AlC4Ti3 in Pm-3m, cubic | r2SCAN | shear modulus G 155 GPa | Young modulus 384 GPa
GaGeNb(131) surface in Cmcm, orthorhombic | r2SCAN | ΔE_ads of undissociated N2 at the r²SCAN level -0.88 eV
Na5Gd4Si4O16F in I-4, neutral Si vacancy | r2SCAN | change in total supercell magnetisation on introducing a vacancy 0.00 Bohr magnetons
Br8SnTl6 in Fm-3m, cubic | HSE06 | theoretical minimum direct energy gap 2.85 eV | theoretical band gap with SOC 2.60 eV